Calculations on Ge2As2Te5 (P-3m1) (ε_[11-20] = -2.25%, uniaxial) with r2SCAN+rVV10 (remark: without LO-TO splitting) yield a highest zone-center phonon frequency of 198 cm⁻¹.

Calculations on Rb2SnMg2Te4 (C2/m) with PET-OMAD-S (machine-learned potential) (remark: without LO-TO splitting) yield a highest zone-center phonon frequency of 287 cm⁻¹.

Calculations on AgCd2InS4 (I-42m) ((001) biaxial strain, ε = -4.5%) with DFT (r2SCAN) (remark: without LO-TO splitting) yield a highest zone-center phonon frequency of 324 cm⁻¹.

With PET-OMat-S (machine-learned potential), we obtain for MoFeCoPb (F-43m) (on the lattice of CrFeCoPb) (remark: without LO-TO splitting) a highest zone-center phonon frequency of 198 cm⁻¹.

With DFT (PBEsol), we obtain for ZrN (P-62m) (remark: without LO-TO splitting) a highest zone-center phonon frequency of 677 cm⁻¹.

With DFT (r2SCAN), we obtain for VCr2 (I4/mmm) (remark: without LO-TO splitting) a highest zone-center phonon frequency of 367 cm⁻¹.

With DFT (PBEsol), we obtain for α-Ti (P63/mmc) (-1.2% biaxial strain in the (10-10) plane) (remark: without LO-TO splitting) a highest zone-center phonon frequency of 210 cm⁻¹.

Calculations on SrGeAs2O8 (C2/m) with DFT (PBEsol) (remark: without LO-TO splitting) yield a highest zone-center phonon frequency of 905 cm⁻¹.